Calculated properties

Q: What does DD-r2SCANH give for a neutral germanium interstitial (Ge_i) in ordered Sn0.5Ge0.5O2 in No. 12 (36-atom host supercell)?
A: The calculated largest eigenvalue gap in the neighborhood of the Fermi level is 4.144 eV and the calculated highest occupied to lowest unoccupied eigenvalue gap is 4.144 eV.